Calculated properties

## Ru(PhEt)(chd) adsorbed on Ru(0001) precovered with 5.0 H per nm², 1.59 nm² cell, PhEt: ethylbenzene, chd: 1,3-cyclohexadiene
r2SCAN+rVV10//rev-vdW-DF2 results
remark: the same calculation in rev-vdW-DF2 missed its lab check on clean surfaces; the search may have missed a lower arrangement of the layer
surface binding energy of the adsorbate, E<sub>b</sub> (negative if bound): -2.30 eV
E<sub>ads</sub> − E<sub>ads</sub>(clean surface), positive if weaker: 0.09 eV

## hexafluoroacetylacetone (enol) adsorbed on bare Ge(100), with buckled dimers (p(2×2)), molecular adsorption, coverage 0.78 nm⁻²
r2SCAN+rVV10 results
remark: this method missed its lab check
adsorption energy, negative when adsorption is favourable: -1.87 eV

## RhCl(CO)<sub>2</sub> on Rh(111) with 6.0 preadsorbed CH<sub>3</sub> per nm², A = 1.01 nm²
optB88-vdW//rev-vdW-DF2 results
remark: the same calculation in rev-vdW-DF2 missed its lab check on clean surfaces; the search may have missed a lower arrangement of the layer
surface binding energy of the adsorbate, E<sub>b</sub> (negative if bound): -3.13 eV
E<sub>ads</sub> − E<sub>ads</sub>(clean surface), positive if weaker: 0.40 eV

## Al(N(CH3)2)2(acac) adsorbed on Al/Rh-terminated RhAl(110), acac: acetylacetonate
RPBE//rev-vdW-DF2 results
remark: the same calculation in rev-vdW-DF2 missed its lab check
surface binding energy of the adsorbate, E<sub>b</sub> (negative if bound): 0.57 eV
ΔE<sub>form</sub>, energy zero set by solid Al and CH<sub>4</sub>, H<sub>2</sub>O, NH<sub>3</sub> and H<sub>2</sub> gases: 9.44 eV

## AlEt3 adsorbed on bare C54-TiSi2(001), molecular adsorption, coverage 0.64 nm⁻²
rev-vdW-DF2 results
remark: not checked against measurements; the thin slab distorts; counts from the monomer, though the vapour can be largely dimers; the surface is metastable, as it has a lower form
adsorption energy, negative when adsorption is favourable: -2.10 eV

## atomic N adsorbed on 4H-SiC(0001), with one H on each top Si atom, coverage 1.02 per nm²
RPBE-D3//r2SCAN+rVV10 results
remark: not checked against measurements; at best metastable, as a reacted form is lower in r2SCAN+rVV10; a bond of the surface opens
adsorption energy, negative when adsorption is favourable: -1.79 eV
adsorption energy referenced to half a gas-phase N<sub>2</sub> molecule: 3.27 eV

## bis(N,N'-diisopropylacetamidinato)iron adsorbed on bare Cu(111), coverage 0.67 per nm², intact
rev-vdW-DF2 results
remark: the same calculation in r2SCAN+rVV10 missed its lab check; partly dissociated, with a bond stretched by over 18%
adsorption energy, negative when adsorption is favourable: -1.51 eV

## SiMeCl3 adsorbed on amorphous Al2O3 with 7.2 OH per nm², molecular adsorption, coverage 0.90 nm⁻²
rev-vdW-DF2//r2SCAN+rVV10 results
remark: not checked against measurements; one small patch, and a learned potential made the glass; the surface is metastable, as it has a lower form; at best metastable, as a reacted form is lower in r2SCAN+rVV10; a bond of the surface opens
adsorption energy, negative when adsorption is favourable: -0.62 eV